Computed values

At the vdW-DF-cx level, a 2D form of WSTe in P63mc, hexagonal (5 layers) (remark: doubtful) shows a work function of 3.29 eV.
At the PBE+D3(BJ) level, Li2CuAgGa4S8 in Amm2, orthorhombic (remark: doubtful) shows a hole effective mass (harmonic mean over directions) of 0.813 m_0.
At the PBEsol level, the ScInGaN3 (11-20) surface in P3m1, trigonal (7.9 Å film) shows a surface formation energy of 2.08 J/m².
According to PBE+D3(BJ), a chlorine-on-sulfur substitution (Cl_S) (site 3 of 5) in ordered TaMoS2.5Te1.5 in Cm, monoclinic (1 in 10) (remark: doubtful) has an electronic DOS in a window of about ±0.4 eV centered on the Fermi energy of 0.363 states/eV per atom.
According to PBEsol, SnSi2Ge3 in I-4m2, tetragonal has a cell volume per atom of 23.6 A^3/atom.
According to PBEsol, a thin (100)-oriented layer of HfO2 (about 10 Å thick, with S for the outermost O) has an electron affinity of 5.08 eV.
According to r2SCAN, the CoAu3Cu2Sn6 (10-10) surface in P-3m1, trigonal (3.6 Å film) has an electronic DOS in a window of about ±0.2 eV centered on the Fermi energy of 0.559 states/eV per atom.
At the PBEsol level, an aluminum-on-silicon substitution (Al_Si) (site 2 of 2) in Pd2Si in P31m, trigonal (1 in 9) shows a unit cell dimension a of 6.462 Å, a c lattice constant of 3.476 Å, a mean dopant–neighbour distance over the 9 closest atoms of 2.505 Å and a change in average atomic volume of 0.558 %.